Relaxed structures from a DFT study of C on Si's site at the Si core of the Frank partial of vacancy type in SiC (P63mc)

They can include metastable forms and reference structures, such as a clean host or a free molecule. Learned potentials proposed many of the starting structures, and made any amorphous part.

The defect in the dipole's cell (C361Si359, charge +2), relaxed in r2SCAN:
720
Lattice="15.9459 -19.0004 0.0069 16.0182 19.0004 0.1043 0 0 12.3107" pbc="T T T"
C 15.934 -9.073 0.032
Si 19.471 -8.432 0.048
C 21.251 -8.991 0.052
Si 24.795 -8.041 0.065
C 14.195 -6.49 0.05
C 19.48 -6.541 0.069
Si 15.98 -5.93 0.066
Si 21.234 -5.865 0.071
C 16.03 -4.058 0.099
C 21.253 -3.993 0.091
C 10.71 -3.711 0.066
Si 17.79 -3.438 0.102
Si 12.549 -3.338 0.1
C 17.871 -1.561 0.136
Si 16.127 -0.936 0.149
C 8.989 2.863 0.119
C 19.466 3.432 0.141
Si 21.22 3.982 0.115
Si 16.021 4.062 0.144
C 10.686 5.604 0.115
Si 7.116 5.747 0.067
C 21.266 5.832 0.116
C 16.005 5.932 0.119
Si 12.453 6.375 0.117
Si 17.759 6.58 0.11
C 7.124 7.656 0.065
C 12.465 8.254 0.096
C 17.764 8.467 0.09
Si 10.656 8.68 0.087
Si 15.986 9.081 0.09
C 10.66 10.564 0.067
C 12.695 -1.512 0.179
Si 10.982 -0.871 0.231
Si 21.357 -0.886 0.18
C 16.124 0.931 0.178
Si 14.383 1.551 0.198
Si 19.479 1.583 0.199
C 14.29 3.41 0.157
Si 10.732 3.745 0.152
C 11.047 0.917 0.289
Si 9.225 1.023 0.396
C 21.299 1.012 0.443
Si 6.357 0.232 1.224
C 4.493 -0.356 1.348
C 7.999 -3.319 1.408
C 2.628 -2.901 1.449
Si 4.459 -2.305 1.421
Si 0.795 0.325 1.432
C 25.111 0.512 1.428
C 16.781 -16.752 1.475
C 18.615 -14.198 1.522
C 13.222 -14.045 1.508
Si 15.029 -13.488 1.518
Si 20.405 -13.516 1.549
C 15.034 -11.571 1.545
C 9.702 -11.138 1.522
Si 13.279 -10.828 1.539
C 7.94 -8.397 1.504
Si 11.511 -8.153 1.541
C 6.164 -5.677 1.479
Si 7.97 -5.225 1.464
C 30.891 -0.306 1.548
Si 27.196 0.545 1.516
C 6.349 2.286 1.48
Si 2.667 2.88 1.473
C 20.399 -11.585 1.575
Si 18.606 -10.994 1.563
C 18.597 -9.092 1.581
C 13.262 -8.937 1.557
C 23.922 -8.744 1.602
Si 16.828 -8.456 1.577
Si 22.116 -8.303 1.596
C 16.844 -6.565 1.602
C 22.117 -6.43 1.609
C 11.518 -6.271 1.558
Si 18.608 -5.936 1.61
Si 13.338 -5.834 1.591
Si 23.863 -5.708 1.603
C 18.646 -4.059 1.636
C 13.398 -3.985 1.635
C 23.843 -3.876 1.601
Si 15.18 -3.419 1.644
Si 20.393 -3.41 1.634
Si 9.818 -3.013 1.608
Si 25.503 -2.979 1.596
C 29.109 -2.934 1.576
Si 24.205 -1.119 1.564
C 27.349 2.514 1.579
Si 29.193 3.026 1.586
Si 8.038 3.307 1.632
Si 23.82 3.689 1.575
C 8.027 5.219 1.618
C 23.876 5.551 1.605
Si 25.716 5.961 1.604
Si 9.774 6.096 1.646
Si 20.403 6.509 1.642
C 9.794 7.982 1.628
Si 7.979 8.374 1.606
C 15.12 8.424 1.634
C 20.414 8.386 1.623
Si 23.983 8.716 1.613
Si 13.325 8.941 1.631
Si 18.65 9.081 1.625
C 13.317 10.841 1.61
C 18.64 10.976 1.608
Si 11.509 11.294 1.604
Si 22.199 11.414 1.605
Si 16.856 11.634 1.606
C 11.496 13.213 1.593
C 16.841 13.556 1.588
Si 13.219 14.082 1.587
Si 18.639 14.174 1.58
Si 14.975 16.752 1.563
C 15.28 -1.553 1.689
C 20.481 -1.546 1.667
Si 13.549 -0.916 1.718
Si 18.717 -0.944 1.678
C 18.682 0.926 1.721
Si 16.936 1.566 1.717
C 21.674 1.668 1.728
C 21.995 3.132 1.678
C 11.678 3.321 1.703
C 16.889 3.44 1.687
Si 13.405 3.991 1.692
Si 18.621 4.077 1.679
C 13.369 5.842 1.66
C 18.632 5.939 1.654
Si 15.118 6.54 1.655
C 9.953 -1.181 1.8
C 13.572 0.926 1.75
Si 11.828 1.506 1.804
C 8.767 -0.07 2.045
C 7.285 -0.56 2.611
Si 7.182 -2.51 2.901
Si 3.57 0.307 2.921
C 14.04 -16.691 3.015
Si 15.88 -16.095 3.02
Si 12.374 -13.308 3.05
Si 8.843 -7.853 3.042
C 8.832 -5.955 3.02
Si 5.313 -4.947 3.01
C 5.346 -3.003 2.97
C 1.719 -0.324 2.96
C 21.413 1.01 3.05
C 3.586 2.239 3.003
Si 5.405 2.91 3.028
C 15.91 -14.171 3.051
Si 17.713 -13.553 3.065
C 17.714 -11.634 3.095
C 12.367 -11.398 3.072
Si 15.94 -10.967 3.089
Si 21.262 -10.882 3.122
Si 10.623 -10.582 3.061
C 15.934 -9.072 3.109
C 21.251 -8.991 3.13
C 10.593 -8.692 3.07
Si 14.177 -8.368 3.102
Si 19.472 -8.431 3.126
Si 24.796 -8.041 3.142
C 14.196 -6.49 3.127
C 19.482 -6.539 3.146
C 24.798 -6.164 3.14
Si 15.981 -5.929 3.143
Si 10.66 -5.574 3.095
Si 26.523 -5.277 3.137
C 10.71 -3.711 3.144
Si 22.991 -3.316 3.143
C 26.495 -3.338 3.131
Si 28.165 -2.348 3.112
C 23.168 -1.396 3.126
Si 21.382 -0.88 3.148
C 28.061 -0.27 3.064
Si 29.979 0.358 3.085
Si 24.78 1.256 3.052
C 24.633 3.035 3.136
Si 26.566 3.318 3.135
C 5.381 4.874 3.081
C 26.572 5.22 3.147
Si 7.116 5.747 3.144
Si 23.062 6.313 3.149
C 7.124 7.657 3.143
C 23.07 8.186 3.15
C 10.66 10.565 3.145
C 21.302 10.843 3.146
C 15.973 10.983 3.149
Si 14.173 11.551 3.145
Si 19.536 11.588 3.144
C 14.147 13.493 3.128
C 19.528 13.506 3.123
Si 15.93 14.187 3.123
C 15.903 16.118 3.103
Si 17.731 16.751 3.09
Si 21.235 -5.863 3.15
C 16.032 -4.057 3.177
C 21.257 -3.989 3.164
Si 17.793 -3.436 3.18
Si 12.549 -3.338 3.178
C 17.876 -1.559 3.216
Si 16.13 -0.936 3.23
Si 19.522 1.584 3.231
C 8.989 2.863 3.197
C 14.292 3.41 3.236
C 19.478 3.43 3.22
Si 10.732 3.745 3.23
Si 21.232 3.974 3.232
Si 16.023 4.062 3.225
C 10.686 5.604 3.193
C 21.272 5.825 3.17
C 16.006 5.932 3.198
Si 12.453 6.375 3.195
Si 17.76 6.579 3.191
C 12.465 8.254 3.174
C 17.765 8.466 3.168
Si 10.656 8.68 3.165
Si 21.317 8.955 3.157
Si 15.986 9.081 3.169
C 12.694 -1.512 3.259
Si 10.982 -0.872 3.31
C 16.13 0.931 3.26
Si 14.387 1.551 3.28
C 11.047 0.917 3.369
Si 9.225 1.023 3.475
Si 6.357 0.232 4.302
C 4.493 -0.356 4.426
Si 7.97 -5.225 4.541
C 7.999 -3.319 4.485
C 2.628 -2.901 4.527
Si 4.459 -2.305 4.499
Si 0.797 0.326 4.51
C 25.369 0.408 4.547
C 16.783 -16.751 4.553
C 18.615 -14.197 4.6
C 13.228 -14.039 4.584
Si 15.032 -13.485 4.594
Si 20.406 -13.515 4.627
C 15.036 -11.569 4.621
C 9.724 -11.107 4.602
Si 18.606 -10.993 4.64
Si 13.28 -10.826 4.616
C 13.262 -8.935 4.632
C 7.941 -8.393 4.58
Si 11.51 -8.153 4.616
C 11.518 -6.271 4.633
C 6.164 -5.676 4.556
Si 24.246 -1.129 4.644
C 30.896 -0.305 4.628
Si 27.275 0.51 4.622
C 6.349 2.287 4.558
Si 2.668 2.881 4.551
Si 14.978 16.753 4.641
C 20.399 -11.584 4.652
C 18.597 -9.091 4.659
C 23.922 -8.743 4.68
Si 16.83 -8.453 4.654
Si 22.116 -8.302 4.674
C 16.848 -6.561 4.679
C 22.117 -6.429 4.687
Si 18.613 -5.928 4.688
Si 13.338 -5.834 4.668
Si 23.865 -5.712 4.68
C 13.4 -3.985 4.712
C 18.658 -4.045 4.711
C 23.846 -3.885 4.679
Si 15.182 -3.419 4.722
Si 20.407 -3.376 4.7
Si 9.818 -3.013 4.686
Si 25.509 -2.994 4.674
C 29.113 -2.935 4.654
C 20.524 -1.486 4.712
Si 18.746 -0.932 4.747
C 27.375 2.513 4.662
Si 29.203 3.031 4.667
Si 8.038 3.307 4.71
Si 23.864 3.812 4.698
C 8.027 5.219 4.696
C 23.927 5.643 4.68
C 13.369 5.842 4.738
C 18.637 5.934 4.731
Si 25.746 6.004 4.696
Si 9.773 6.097 4.723
Si 15.119 6.539 4.733
Si 20.408 6.504 4.719
C 9.794 7.982 4.706
Si 7.979 8.375 4.684
C 15.12 8.424 4.711
C 20.417 8.383 4.697
Si 23.989 8.721 4.69
Si 13.325 8.941 4.709
Si 18.652 9.08 4.702
C 13.317 10.842 4.688
C 18.641 10.976 4.686
Si 11.509 11.295 4.682
Si 22.2 11.416 4.682
Si 16.856 11.634 4.684
C 11.496 13.215 4.671
C 16.841 13.556 4.665
Si 13.22 14.082 4.665
Si 18.639 14.175 4.658
C 15.282 -1.553 4.767
Si 13.551 -0.917 4.796
C 13.574 0.925 4.828
C 18.749 0.936 4.781
Si 22.214 1.546 4.85
Si 16.974 1.57 4.784
C 11.68 3.32 4.781
C 16.895 3.441 4.764
C 22.086 3.375 4.765
Si 13.406 3.991 4.77
Si 18.629 4.066 4.766
C 9.952 -1.181 4.878
Si 11.83 1.506 4.882
C 8.767 -0.07 5.123
C 7.284 -0.56 5.688
C 5.346 -3.003 6.048
Si 7.182 -2.51 5.979
C 1.719 -0.323 6.04
Si 3.569 0.307 5.999
Si 24.525 1.267 5.978
C 14.045 -16.691 6.096
Si 15.881 -16.094 6.099
C 15.911 -14.17 6.129
Si 17.713 -13.552 6.142
Si 12.382 -13.296 6.13
Si 10.635 -10.568 6.143
Si 8.844 -7.85 6.12
C 8.832 -5.952 6.098
Si 5.313 -4.946 6.088
C 3.586 2.239 6.081
Si 5.405 2.91 6.106
C 17.714 -11.633 6.172
C 12.378 -11.387 6.152
Si 15.941 -10.966 6.166
Si 21.262 -10.881 6.2
C 15.934 -9.071 6.186
C 21.25 -8.989 6.208
C 10.597 -8.681 6.15
Si 14.177 -8.367 6.179
Si 19.472 -8.429 6.203
Si 24.796 -8.04 6.22
C 14.197 -6.488 6.204
C 19.482 -6.536 6.224
C 24.799 -6.165 6.219
Si 15.983 -5.927 6.221
Si 21.233 -5.853 6.225
Si 10.661 -5.574 6.173
Si 26.524 -5.274 6.218
C 21.254 -3.974 6.239
C 10.711 -3.71 6.221
Si 22.997 -3.313 6.219
C 26.499 -3.336 6.213
Si 28.172 -2.345 6.194
C 23.174 -1.406 6.199
C 28.099 -0.275 6.161
Si 29.987 0.356 6.175
C 24.695 3.088 6.196
Si 26.554 3.326 6.212
C 5.381 4.874 6.159
C 26.597 5.242 6.223
Si 7.115 5.748 6.222
Si 23.068 6.337 6.229
C 7.124 7.658 6.221
C 23.073 8.204 6.229
C 17.766 8.466 6.245
Si 10.656 8.681 6.243
Si 21.318 8.959 6.234
Si 15.987 9.081 6.246
C 10.661 10.565 6.223
C 21.301 10.846 6.222
C 15.973 10.983 6.227
Si 14.173 11.551 6.223
Si 19.536 11.589 6.221
C 14.147 13.494 6.207
C 19.528 13.508 6.201
Si 15.93 14.188 6.202
C 15.904 16.118 6.183
Si 17.731 16.751 6.169
C 16.037 -4.055 6.253
Si 17.8 -3.431 6.256
Si 12.55 -3.338 6.255
C 17.892 -1.553 6.286
C 12.696 -1.512 6.336
Si 16.142 -0.935 6.302
Si 21.378 -0.898 6.281
C 16.151 0.932 6.327
Si 19.562 1.565 6.347
C 8.989 2.863 6.275
C 14.295 3.41 6.312
C 19.491 3.429 6.301
Si 10.732 3.745 6.307
Si 21.239 4 6.305
Si 16.027 4.06 6.302
C 10.686 5.605 6.271
C 16.008 5.932 6.274
C 21.273 5.853 6.261
Si 12.453 6.375 6.272
Si 17.764 6.578 6.268
C 12.465 8.254 6.252
Si 10.982 -0.872 6.387
C 11.048 0.916 6.446
C 21.309 0.934 6.375
Si 14.4 1.551 6.351
Si 9.226 1.023 6.552
Si 6.357 0.232 7.38
C 4.493 -0.356 7.505
C 25.279 0.455 7.548
C 16.783 -16.751 7.632
C 6.164 -5.675 7.634
Si 7.97 -5.225 7.62
C 7.999 -3.319 7.563
C 2.628 -2.9 7.606
Si 4.458 -2.305 7.577
Si 0.797 0.326 7.592
C 6.349 2.287 7.636
Si 2.667 2.881 7.629
C 18.615 -14.197 7.678
C 13.231 -14.037 7.663
Si 15.033 -13.484 7.673
Si 20.405 -13.515 7.705
C 15.039 -11.568 7.7
C 20.398 -11.584 7.73
C 9.727 -11.1 7.678
Si 18.606 -10.992 7.718
Si 13.284 -10.821 7.695
C 18.597 -9.09 7.736
C 13.263 -8.931 7.711
Si 16.829 -8.453 7.732
C 7.942 -8.387 7.66
Si 11.512 -8.148 7.696
C 11.52 -6.267 7.713
Si 13.34 -5.833 7.746
C 29.113 -2.936 7.736
Si 24.241 -1.11 7.717
C 30.901 -0.306 7.713
Si 27.209 0.529 7.668
C 27.369 2.52 7.735
Si 29.195 3.03 7.743
C 16.84 13.557 7.744
Si 13.22 14.083 7.744
Si 18.639 14.175 7.736
Si 14.978 16.753 7.722
C 23.921 -8.741 7.758
Si 22.115 -8.299 7.751
C 16.845 -6.562 7.757
C 22.114 -6.423 7.763
Si 18.61 -5.93 7.766
Si 23.864 -5.709 7.758
C 18.652 -4.052 7.79
C 13.402 -3.983 7.789
C 23.846 -3.884 7.757
Si 15.186 -3.417 7.798
Si 20.399 -3.389 7.79
Si 9.818 -3.013 7.763
Si 25.505 -2.982 7.755
C 15.288 -1.551 7.84
C 20.507 -1.521 7.822
Si 18.742 -0.929 7.833
Si 8.038 3.307 7.787
C 16.895 3.442 7.842
C 22.088 3.365 7.841
Si 23.873 3.809 7.753
Si 13.407 3.99 7.846
Si 18.633 4.065 7.836
C 8.027 5.219 7.774
C 23.93 5.648 7.753
C 13.37 5.841 7.815
C 18.637 5.936 7.809
Si 25.752 6.008 7.767
Si 9.773 6.097 7.801
Si 15.119 6.539 7.809
Si 20.407 6.518 7.797
C 9.793 7.983 7.784
Si 7.978 8.376 7.762
C 15.121 8.424 7.788
C 20.414 8.394 7.778
Si 23.992 8.728 7.769
Si 13.325 8.941 7.786
Si 18.651 9.083 7.78
C 13.318 10.842 7.766
C 18.64 10.978 7.763
Si 11.509 11.296 7.76
Si 22.2 11.417 7.76
Si 16.856 11.635 7.762
C 11.496 13.214 7.75
Si 13.555 -0.917 7.87
C 13.581 0.926 7.9
C 18.719 0.937 7.878
Si 16.97 1.568 7.87
C 11.68 3.32 7.857
C 9.953 -1.182 7.955
Si 11.834 1.506 7.957
Si 22.181 1.525 8.014
C 8.767 -0.07 8.2
C 7.285 -0.56 8.766
Si 24.482 1.276 9.014
C 5.346 -3.003 9.126
Si 7.182 -2.51 9.057
C 1.718 -0.324 9.12
Si 3.569 0.307 9.078
C 14.038 -16.691 9.173
Si 15.876 -16.095 9.177
C 15.91 -14.171 9.208
Si 17.712 -13.553 9.221
Si 12.381 -13.295 9.206
C 12.379 -11.386 9.229
Si 15.94 -10.967 9.245
Si 10.635 -10.568 9.22
C 10.597 -8.68 9.229
Si 8.844 -7.85 9.2
C 8.832 -5.953 9.177
Si 5.313 -4.946 9.166
C 28.057 -0.27 9.225
Si 29.965 0.358 9.246
C 3.585 2.239 9.159
Si 5.405 2.91 9.184
C 5.38 4.874 9.236
Si 17.73 16.751 9.248
C 17.714 -11.633 9.25
Si 21.262 -10.882 9.277
C 15.934 -9.071 9.265
C 21.25 -8.99 9.284
Si 14.176 -8.366 9.258
Si 19.471 -8.43 9.281
Si 24.796 -8.04 9.298
C 14.196 -6.488 9.283
C 19.48 -6.538 9.302
C 24.798 -6.164 9.297
Si 15.982 -5.928 9.299
Si 21.232 -5.856 9.307
Si 10.661 -5.574 9.252
Si 26.522 -5.274 9.296
C 16.035 -4.055 9.332
C 21.251 -3.98 9.327
C 10.711 -3.71 9.299
Si 17.797 -3.433 9.335
Si 12.55 -3.338 9.332
Si 22.991 -3.314 9.294
C 26.494 -3.338 9.292
Si 28.16 -2.339 9.269
C 23.159 -1.412 9.276
C 24.693 3.093 9.267
Si 26.545 3.328 9.28
C 26.597 5.245 9.299
C 10.687 5.604 9.347
Si 7.115 5.747 9.3
C 21.271 5.857 9.337
Si 23.069 6.338 9.3
Si 12.453 6.375 9.349
Si 17.762 6.579 9.342
C 7.124 7.657 9.298
C 23.073 8.205 9.305
C 12.465 8.254 9.329
C 17.766 8.467 9.323
Si 10.656 8.681 9.32
Si 21.318 8.96 9.314
Si 15.987 9.081 9.323
C 10.66 10.565 9.301
C 21.301 10.846 9.302
C 15.973 10.983 9.304
Si 14.173 11.551 9.302
Si 19.536 11.589 9.299
C 14.147 13.494 9.286
C 19.528 13.508 9.279
Si 15.93 14.188 9.28
C 15.903 16.118 9.262
C 17.885 -1.556 9.369
C 12.697 -1.512 9.411
Si 16.137 -0.935 9.382
Si 21.366 -0.904 9.381
C 16.138 0.932 9.41
Si 14.393 1.551 9.431
Si 19.541 1.564 9.433
C 8.99 2.863 9.352
C 14.292 3.41 9.39
C 19.488 3.429 9.379
Si 10.732 3.745 9.384
Si 21.237 4.005 9.365
Si 16.024 4.061 9.376
C 16.007 5.932 9.352
Si 10.983 -0.872 9.463
C 11.049 0.917 9.521
C 21.28 0.928 9.54
Si 9.226 1.023 9.628
Si 6.358 0.232 10.457
C 8 -3.319 10.641
C 4.494 -0.356 10.582
C 25.242 0.461 10.619
C 16.779 -16.752 10.71
C 13.225 -14.04 10.741
C 7.941 -8.393 10.74
C 6.164 -5.676 10.713
Si 7.97 -5.225 10.698
C 2.628 -2.901 10.683
Si 4.459 -2.305 10.655
Si 0.791 0.326 10.669
Si 27.176 0.534 10.734
C 6.349 2.286 10.713
Si 2.666 2.88 10.706
C 18.614 -14.198 10.756
Si 15.029 -13.486 10.751
Si 20.405 -13.516 10.782
C 15.036 -11.57 10.778
C 20.398 -11.584 10.808
C 9.725 -11.104 10.753
Si 18.606 -10.993 10.796
Si 13.281 -10.823 10.773
C 18.597 -9.092 10.814
C 13.262 -8.933 10.79
C 23.922 -8.743 10.835
Si 16.829 -8.454 10.81
Si 22.116 -8.303 10.828
Si 11.51 -8.152 10.777
C 16.845 -6.563 10.835
C 22.116 -6.43 10.841
C 11.518 -6.271 10.792
Si 18.61 -5.931 10.844
Si 13.338 -5.834 10.824
Si 23.863 -5.71 10.836
C 23.841 -3.883 10.836
Si 9.818 -3.013 10.841
Si 25.499 -2.983 10.832
C 29.107 -2.932 10.813
Si 24.228 -1.113 10.785
C 30.883 -0.306 10.788
C 27.357 2.518 10.811
Si 29.186 3.028 10.818
Si 23.873 3.812 10.813
C 23.927 5.647 10.829
Si 25.75 6.005 10.838
Si 7.979 8.375 10.839
Si 23.99 8.72 10.848
C 13.317 10.841 10.843
C 18.64 10.977 10.841
Si 11.509 11.295 10.838
Si 22.2 11.416 10.838
Si 16.856 11.634 10.84
C 11.495 13.214 10.828
C 16.841 13.556 10.821
Si 13.217 14.084 10.821
Si 18.639 14.175 10.814
Si 14.972 16.753 10.799
C 18.651 -4.051 10.87
C 13.399 -3.984 10.867
Si 15.182 -3.419 10.875
Si 20.398 -3.388 10.878
C 15.281 -1.553 10.918
C 20.502 -1.505 10.927
Si 13.55 -0.916 10.948
Si 18.729 -0.936 10.916
Si 8.038 3.307 10.865
C 11.679 3.32 10.935
C 16.888 3.442 10.919
C 22.085 3.38 10.908
Si 13.405 3.991 10.924
Si 18.621 4.07 10.903
C 8.027 5.219 10.851
C 13.369 5.842 10.893
C 18.633 5.937 10.886
Si 9.774 6.096 10.878
Si 15.118 6.539 10.887
Si 20.405 6.509 10.873
C 9.794 7.982 10.861
C 15.12 8.424 10.866
C 20.415 8.387 10.858
Si 13.325 8.941 10.864
Si 18.651 9.081 10.859
C 9.954 -1.181 11.032
C 13.572 0.926 10.979
C 18.704 0.932 10.964
Si 11.829 1.506 11.035
Si 16.95 1.569 10.951
Si 22.153 1.556 11.132
C 8.768 -0.07 11.277
C 7.285 -0.56 11.843
Si 7.182 -2.51 12.134
Si 24.432 1.281 12.071
C 14.033 -16.692 12.249
Si 5.313 -4.947 12.244
C 5.347 -3.003 12.204
C 1.718 -0.324 12.194
Si 3.569 0.307 12.154
C 3.586 2.239 12.236
Si 15.876 -16.096 12.254
C 15.907 -14.172 12.285
Si 17.712 -13.554 12.298
Si 12.373 -13.301 12.284
C 17.713 -11.634 12.328
C 12.372 -11.392 12.308
Si 15.939 -10.968 12.322
Si 10.626 -10.582 12.3
C 10.594 -8.691 12.311
Si 14.176 -8.368 12.336
Si 8.844 -7.853 12.278
C 8.832 -5.955 12.255
Si 10.66 -5.574 12.33
Si 28.153 -2.346 12.347
C 28.019 -0.271 12.302
Si 29.962 0.36 12.326
Si 5.405 2.91 12.261
C 24.678 3.078 12.333
Si 26.532 3.322 12.349
C 5.381 4.873 12.314
C 15.902 16.117 12.337
Si 17.73 16.75 12.324
Si 21.262 -10.883 12.355
C 24.797 -6.164 12.375
Si 26.52 -5.276 12.372
Si 22.984 -3.313 12.371
C 26.49 -3.34 12.368
C 23.146 -1.401 12.357
C 26.586 5.232 12.377
Si 23.062 6.311 12.379
C 23.071 8.185 12.387
Si 21.317 8.955 12.392
C 21.302 10.842 12.379
C 15.972 10.983 12.382
Si 14.173 11.551 12.378
Si 19.537 11.588 12.377
C 14.147 13.493 12.362
C 19.528 13.506 12.356
Si 15.93 14.187 12.357
